Calculated properties

Compound, System, Method, Remark, Shortest bond length Ge-H [Å], Longest bond length Ge-H [Å], Shortest bond length Ge-Cu (to the surface) [Å], Longest bond length Ge-Cu (to the surface) [Å], Height above the adsorbate-free surface's top heavy atom [Å]
bare Cu(111), "Ge atom (in GeH3; bonded to 3 H, and to 3 Cu of the surface) of reacted GeH4 (split into GeH3 (on Cu) and H (on Cu)), coverage 1.14 per nm²", r2SCAN+rVV10, other products may be lower, 1.53, 1.65, 2.44, 2.56, 2.1